Simulation summary

Within r²SCAN, monoclinic ScFeZn11 (C2/m) is found to have a product of resistivity and electron mean free path along the least favourable axis of 36.7 ×10⁻¹⁶ Ω m².
Hf2Te3 (P-1) was studied in r2SCAN+rVV10, where its product of resistivity and electron mean free path along the least favourable axis equals 71.7 ×10⁻¹⁶ Ω m².
orthorhombic La3Pd2Ag3 (Cmcm) was studied in r²SCAN, where its product of resistivity and electron mean free path along the least favourable axis equals 42.7 ×10⁻¹⁶ Ω m².
orthorhombic Pu2Au3Al4Si2 (Cmmm) was studied in r²SCAN, where its product of resistivity and electron mean free path along the least favourable axis equals 46.5 ×10⁻¹⁶ Ω m².
tetragonal TiRh4Zn2In (P4/mmm) was studied in r²SCAN, where its product of resistivity and electron mean free path along the least favourable axis equals 24.3 ×10⁻¹⁶ Ω m².
Within r²SCAN, orthorhombic Sc7Au2Se2 (Imm2) is found to have a product of resistivity and electron mean free path along the least favourable axis of 98.4 ×10⁻¹⁶ Ω m² and a spin polarization of the current of 16 %.
TbNiIn (P-62m) was studied in r²SCAN, where its product of resistivity and electron mean free path along the least favourable axis equals 20.9 ×10⁻¹⁶ Ω m².
Within r²SCAN, tetragonal Nb6MnRh (I4/mmm) is found to have a product of resistivity and electron mean free path along the least favourable axis of 27.5 ×10⁻¹⁶ Ω m².